Calculated properties

formula & symmetry & functional & result \\
\hline
BaIn2PbO6 & #148 & HISS & bulk modulus 95 GPa \\
LiBaScAs2 & #119 & PBEsol & elastic Debye temperature 267.4 K \\